DFT results

formula; symmetry; system; theory; remark; result
Si0.5Ge0.5(100)-2×1 with one H saturating the dangling bond of each dimer atom; -; "etch step (*Si)SiH3 → *SiH + SiH2(g) (SiH2 leaving; once the site has reacted with 2 H2), at the Si (initially H 1.48/1.48/1.49 Å, Si 2.35 Å) where the 1.48 Å and 2.35 Å bonds break, 1.22 nm² cell area"; r²SCAN+rVV10; "may include the relief of strain in an etched pit; one random arrangement of the alloy"; length of the new Si-H bond in the product 1.49 Å
amorphous indium-zinc oxide (1:5 In:Zn); -; "Zn atom (bonded to 4 O; 2.86 Å from the defect) at interstitial H (charge +1; as a hydroxyl; nearest metals Zn at 2.2 Å, Zn at 2.3 Å, Zn at 2.5 Å, Zn at 2.8 Å and Zn at 2.9 Å)"; r²SCAN; "not checked against measurements; a learned potential made the glass; without the cell's charged background, about 0.2 eV higher per unit of positive charge; with the core hole its sign may differ"; "initial-state Zn 1s binding-energy shift (relative to its element's mean in the defect-free film) 0.50 eV; initial-state Zn 1s binding-energy shift (relative to the same atom without the defect) 0.19 eV"
AlN(0001) with 0.75 ML NH2 and 0.25 ML NH3 on the top-layer Al atoms; -; "band of the wag of NH2 bonded to Al (mixed with the torsion of NH2 bonded to Al; the 3rd highest in wavenumber of 4 such; 3 modes per cell), 1.0 nm² supercell"; rev-vdW-DF2; "not checked against measurements; the slab has an unscreened polarization field"; infrared intensity (per cell, field normal to the surface) 2.1 km/mol
Si(100)-(2×1), with one NH2 and one H on each dimer, and every NH2 on the same side of the row; -; "band of the bend of NH bonded to Hf and Si (mixed with the N-C stretch of CH3 bonded to N; 2 modes per cell) at the reacting site after the step N-H* + Hf(NEtMe)4 → N-Hf(NEtMe)3* + HNEtMe, 1.2 nm² cell"; PBEsol; the product may have lower forms; harmonic wavenumber (intensity-weighted mean) 967 cm-1
polar o-phase of Hf0.5Zr0.5O2 (Pca2₁); -; (101) layer under equibiaxial strain of -1%, one Hf16Zr16O64 special quasi-random cell, domain-wall-free switching with interchange of spacer and polar sublayers; LDA; "the same calculation in r2SCAN+rVV10 missed its lab check; real films switch at far lower fields"; "intrinsic coercive field from the path's steepest slope (forward) 15.2 MV/cm; intrinsic coercive field from the path's steepest slope (backward) 16.5 MV/cm"
gaseous Mo(cyclo[C(CH2)CHCHCHCHCH])(PhMe); -; -; ωB97M-V//ωB97X-D3(BJ); -; ground-state spin multiplicity 2
a-InGaZnO (In:Ga:Zn = 1:3:2); -; "Ga atom (bonded to 4 O; 3.63 Å from the defect) at an O vacancy (charge 0; the missing O was bonded to 1 In and 2 Zn; nearest metals Zn at 1.8 Å, In at 1.8 Å, Zn at 1.8 Å, In at 3.4 Å and In at 3.4 Å)"; r²SCAN; "not checked against measurements; a learned potential made the glass; with the core hole its sign may differ"; "initial-state Ga 1s binding-energy shift (relative to its element's mean in the defect-free film) -0.06 eV; initial-state Ga 1s binding-energy shift (relative to the same atom without the defect) 0.08 eV"
surface-fluorinated bixbyite In2O3(111) (3.4 F_br/nm²); -; "C atom (in C5HF6O2; bonded to 3 F and C; one of 2 alike) of reacted hexafluoroacetylacetone (enol) (split into C5HF6O2 (on In) and H (on O)), coverage 0.56 × 10¹⁴ cm⁻²"; PBEsol ΔSCF on r²SCAN+rVV10 geometries; "its lab check passed, but had no case like this; other products may be lower"; core-level C 1s binding energy (from the vacuum level of the adsorbate-free surface, calibrated to one measured line) 297.61 eV
H2(ads) → 2 H(ads) on acac-covered Ir(211) (2.2 ligands nm⁻²); -; 1.82 nm² cell, acac: acetylacetonate; harmonic transition-state theory on r²SCAN+rVV10//rev-vdW-DF2; "the same calculation in rev-vdW-DF2 missed its lab check on clean surfaces' barriers; the saddle is mainly another motion than the bond's breaking"; "log10 of the backward rate constant in s⁻¹ (300 °C, per site at unit coverages) 2.6; log10 of the reaction probability per collision from the gas (300 °C, if the layer doesn't block it) -1.6"
TiSi; Pnma; dissolved Li, rich limits from the elemental reference phases or the onset of spontaneous vacancy formation, neglecting secondary compound phases; r²SCAN; not checked against measurements; "equilibrium activation energy of diffusion as an interstitial, from its most stable site (Ti-rich) 3.85 eV; equilibrium activation energy of diffusion as an interstitial, from its most stable site (Si-rich) 3.90 eV"
uptake of one C4H6O6 molecule by [RuO(OH)4](aq) to produce [RuO2(C4H4O6)(H2O)](aq) with loss of 2 H2O; -; ligand, in any protonation state: L-tartrate; ωB97M-V/SMD//B3LYP-D4 with no outer waters; not checked against measurements, and ωB97M-V/SMD's mean absolute error on binding constants is 9.3 log units; "log10 of the equilibrium constant at 25 °C 0.8; standard Gibbs energy of reaction at 25 °C -4.5 kJ/mol"
Co2 cluster adsorbed on monolayer MoTe2; -; lowest total energy among the structures sampled, no cluster-surface reaction; r²SCAN+rVV10; "this method missed its lab check; an atom lies within the surface; a much lower form may have been missed; rests on an intact structure that is metastable against reacting with the surface; the flat form isn't level"; binding energy per atom against free atoms (positive if bound) 3.04 eV
Mo(CO)6(a) → Mo(CO)5(a) + CO(a) on oxygen-precovered molybdenum (321) at 10.8 O nm⁻²; -; slab cell with a surface area of 1.67 nm²; r²SCAN+rVV10//rev-vdW-DF2; "the same calculation in rev-vdW-DF2 missed its lab check on clean surfaces' barriers; an adsorbed state may be short-lived; the layer rearranges into a higher form than its reference, and a lower one may exist"; activation barrier from the adsorbed reactant 0.02 eV
dissociation of aqueous [Cr(HSO4)(H2O)5]²⁺ into [Cr(SO4)(H2O)5]⁺ and H⁺; -; ligand, in any protonation state: sulfate; r²SCAN-D4/SMD//B3LYP-D4 with no outer waters and a literature proton hydration energy; "the same calculation in ωB97M-V/SMD missed its lab check; the method's mean absolute error on like measurements is 4.0 log units"; pKa at 25 °C -10.6
(10-10) surface of GaN, capped with one OH per top-layer Ga and one H per top-layer N, after uptake of 6.1 HF per nm²; -; reaction HF(g) → HF(surface, split or whole), surface unit cell of 0.99 nm²; r²SCAN+rVV10; "not checked against measurements; a rebuilt layer, which a real surface needn't reach"; "mean reaction energy (from zero up to this coverage) -1.18 eV; mean reaction energy (from 4.1 per nm² up to this coverage) -1.01 eV"
amorphous In-Zn oxide (In:Zn = 1:1); -; "O atom (bonded to 3 In and 1 Zn; to 2 In and 1 Zn without the defect; 3.54 Å from the defect) at an O vacancy holding one H (charge -1; as H on metal; the missing O was bonded to 1 In and 3 Zn; nearest metals Zn at 2.2 Å, Zn at 2.2 Å, Zn at 2.2 Å, In at 2.3 Å and Zn at 2.7 Å)"; r²SCAN; "such values missed their lab check; a learned potential made the glass; it may ionize in a larger cell; metals trap two of the electrons, and in HSE06 such forms are almost never as stable as charge +1"; "quadrupole coupling C_Q of ¹⁷O 2.63 MHz; field-gradient asymmetry η 0.20"